Calculated properties

Rb₃WO₃F₃ (space group R3)
functional: optB88-vdW
bulk elastic modulus: 38 GPa

TiSSe (space group Pnma)
functional: r2SCAN-L
remark: doubtful: it includes the strain energy of another functional's geometry
formation energy per atom: -1.25 eV per atom

ordered Ta₀.₅Nb₀.₅Pd (space group P4/mmm)
functional: r2SCAN+SOC
N(E) within ~0.2 eV of EF: 0.758 states/eV per atom

ordered PtS₀.₆SeTe₀.₄ (space group P3m1), at 2 GPa
functional: r2SCAN+D3(BJ)
lowest Γ-point phonon frequency excluding acoustic modes (imaginary reported as negative): 19.78 cm⁻¹

Zr2PdAuCu2In2 (space group P-4m2)
functional: DFT-PBEsol
lowest Γ-point phonon frequency excluding acoustic modes (imaginary reported as negative): 37.81 cm⁻¹
phonon-limited in-plane resistivity ρab at 300 K: 20.33 micro-ohm cm
phonon-limited electrical resistivity ρc at 300 K: 21.82 micro-ohm cm
electron-phonon coupling constant λ: 0.248
average distance an electron travels between collisions at 300 K: 10.55 nm

Y₃Sc₂GaN₆ (space group P3m1)
functional: DFT-PBEsol
bulk elastic modulus: 187 GPa

Mo4SnGeC2 (space group P-6m2), on the lattice of Mo4AlGeC2
functional: r2SCAN+SOC
N(E) within ~0.2 eV of EF: 0.538 states/eV per atom

Sn₃S₅Se (space group P31m), (0001) biaxial strain, ε = +0.75%
functional: r2SCAN+D3(BJ)
cell parameter a: 6.432 Å
lattice parameter c: 5.980 Å
crystal density: 4.615 g cm⁻³
average nearest-neighbor distance: 2.585 Å
minimum first-shell distance around Sn: 2.570 Å
longest Sn–neighbour distance in the first coordination sphere: 2.689 Å

ordered CsSr₀.₅Ca₀.₅Cl₃ (space group Fm-3m)
functional: DFT-PBEsol
average electron effective mass: 0.39 m_e

SrAuSb (space group P-6m2), -1.6% uniaxial strain along [11-20]
functional: DFT-r2SCAN
remark: without LO-TO splitting
highest-frequency Γ mode without LO–TO splitting: 155 cm⁻¹

SrPt₅ (space group P6/mmm), (10-10) biaxial strain, ε = -2.4%
functional: DFT-HSE06
lowest Γ-point phonon frequency excluding acoustic modes (imaginary reported as negative): 69.36 cm⁻¹

K₂CaCdSb₂ (space group P-4m2), -1.2% [100] uniaxial strain
functional: DFT-HSE06
lowest Γ-point phonon frequency excluding acoustic modes (imaginary reported as negative): 71.98 cm⁻¹